Simulation summary

| formula | symmetry | case | theory | remark | result |
|---|---|---|---|---|---|
| Ti2ZrMoC4 | C2/m, No. 12 | +2.25% (001) biaxial strain | PBE | - | density of states within about 0.2 eV of the Fermi level 0.356 states/eV per atom |
| La2MoSbSe2 | P-4m2, No. 115 | - | PBE | - | density of states within about 0.2 eV of the Fermi level 0.816 states/eV per atom |
| InAl | Pm-3m, No. 221 | - | PBEsol+SOC | - | density of states within about 0.2 eV of the Fermi level 0.452 states/eV per atom |
| Li2PtSb | F-43m | - | r²SCAN | - | density of states within about 0.2 eV of the Fermi level 0.291 states/eV per atom; mean Fermi velocity 8.603 10⁵ m/s; shear modulus (Hill average) 33.18 GPa; Young's modulus (Hill average) 88.48 GPa; elastic constant C11 105.2 GPa; elastic constant C12 80.28 GPa |
| CoGaSn | I4mm, No. 107 | - | PBEsol | - | density of states within about 0.2 eV of the Fermi level 0.711 states/eV per atom; mean Fermi velocity 3.852 10⁵ m/s; spin polarisation near the Fermi level -3.52 %; largest spin moment on one atom 0.446 μB |
| CrMnTe2 | P-3m1, No. 164 | - | PBE | - | density of states within about 0.2 eV of the Fermi level 0.617 states/eV per atom; mean Fermi velocity 3.623 10⁵ m/s; spin polarisation near the Fermi level 10.93 %; largest spin moment on one atom 3.816 μB; energy relative to the Pmma structure 1.42 meV/atom |
| Ti2IrPtSi4 | Pm, No. 6 | -3% (100) biaxial strain | PBE | - | density of states within about 0.2 eV of the Fermi level 0.372 states/eV per atom |
| MoGeSi | I4mm, No. 107 | +2% (001) biaxial strain | PBE | doubtful | density of states within about 0.2 eV of the Fermi level 0.121 states/eV per atom |
| 1T-PdSe2 | P-3m1, No. 164 | at 3 gigapascals | r²SCAN | - | density of states within about 0.2 eV of the Fermi level 0.395 states/eV per atom |
| Pd2Si | Fm-3m | - | PBE | - | density of states within about 0.2 eV of the Fermi level 0.602 states/eV per atom; mean Fermi velocity 5.532 10⁵ m/s |
| ScNi5 | P6/mmm, No. 191 | +2.4% equibiaxial strain in (10-10), other strain components zero | PBE | - | density of states within about 0.2 eV of the Fermi level 1.029 states/eV per atom; spin polarisation near the Fermi level -37.71 %; largest spin moment on one atom 0.395 μB; energy relative to the unstrained cell 15.79 meV/atom; mean in-plane stress, positive in tension 7.956 GPa |
| PbH4 | Cmcm, No. 63 | lattice fixed to that of SnH4 | PBE | - | density of states within about 0.2 eV of the Fermi level 0.162 states/eV per atom |
| V2S5 | I4/mmm, No. 139 | - | revPBE | - | density of states within about 0.2 eV of the Fermi level 0.655 states/eV per atom |
| Sc2ZrAs2S2 | Pmmm, No. 47 | +1.5% (010) biaxial strain | PBEsol | - | density of states within about 0.2 eV of the Fermi level 0.399 states/eV per atom; energy relative to the unstrained cell 6.719 meV/atom; mean in-plane stress, positive in tension 3.442 GPa |
| η2-AlCu | - | -1.2% (100) biaxial strain | AM05 | - | density of states within about 0.2 eV of the Fermi level 0.210 states/eV per atom |
| FePdAs | P-62m, No. 189 | - | PBE | not the ground state | density of states within about 0.2 eV of the Fermi level 1.130 states/eV per atom; spin polarisation near the Fermi level -60.43 %; largest spin moment on one atom 2.657 μB |
| WReSTe3 | P3m1, No. 156 | - | LDA | - | density of states within about 0.2 eV of the Fermi level 0.552 states/eV per atom |
| WTaGe2Si2 | P4/mmm, No. 123 | - | WC | - | density of states within about 0.2 eV of the Fermi level 0.246 states/eV per atom |
| PdLiAl4 | R-3m, No. 166 | at 7.5 gigapascals | PBEsol | - | density of states within about 0.2 eV of the Fermi level 0.343 states/eV per atom |
| LiNi3Cu3Sn | Amm2, No. 38 | -1.6% (100) biaxial strain | r²SCAN | - | density of states within about 0.2 eV of the Fermi level 0.456 states/eV per atom; energy relative to the unstrained cell 5.748 meV/atom; mean in-plane stress, positive in tension -4.820 GPa |
| Zr3Cu4Ge2 | P-62m, No. 189 | -1% [1-100] uniaxial strain | PBE | - | density of states within about 0.2 eV of the Fermi level 0.352 states/eV per atom |
| ZrWN2 | Imm2, No. 44 | - | LAK | doubtful | density of states within about 0.2 eV of the Fermi level 0.018 states/eV per atom |
| Pt4SiGe | P-6m2, No. 187 | - | optB86b-vdW | - | density of states within about 0.2 eV of the Fermi level 0.447 states/eV per atom |
| MgLu4Pd2Zn | R-3m, No. 166 | +1.2% (0001) biaxial strain | PBE | - | density of states within about 0.2 eV of the Fermi level 0.545 states/eV per atom; energy relative to the unstrained cell 2.423 meV/atom; mean in-plane stress, positive in tension 1.491 GPa |
| Nb2RuPt | P4/mmm, No. 123 | - | rev-vdW-DF2 | doubtful | density of states within about 0.2 eV of the Fermi level 0.784 states/eV per atom |
| YIn3 | Pm-3m, No. 221 | at 10 gigapascals | r2SCAN+SOC | - | density of states within about 0.2 eV of the Fermi level 0.420 states/eV per atom |
| WMo | Cmmm, No. 65 | +0.5% [001] uniaxial strain | PBEsol | - | density of states within about 0.2 eV of the Fermi level 0.527 states/eV per atom; mean Fermi velocity 8.002 10⁵ m/s; energy relative to the unstrained cell 0.344 meV/atom; uniaxial stress, positive in tension 1.649 GPa |
| WSb | P63/mmc, No. 194 | - | PBE | doubtful | density of states within about 0.2 eV of the Fermi level 0.520 states/eV per atom; mean Fermi velocity 3.538 10⁵ m/s |
| PtReSe4 | P2/m, No. 10 | - | vdW-DF2 | doubtful: it relaxed to a cell whose proportions differ from the given one's by over 8% | density of states within about 0.2 eV of the Fermi level 0.891 states/eV per atom |
| Zn3P2 | Pn-3m, No. 224 | - | LDA | - | density of states within about 0.2 eV of the Fermi level 0.145 states/eV per atom |
| Cr3AlN | Pm-3m | on the lattice of Cr3GaN | r²SCAN | - | density of states within about 0.2 eV of the Fermi level 0.496 states/eV per atom; spin polarisation near the Fermi level -33.36 %; largest spin moment on one atom 1.913 μB |
| Ag3CuNi2Sn2 | P-4m2 | - | PBEsol | - | density of states within about 0.2 eV of the Fermi level 0.437 states/eV per atom |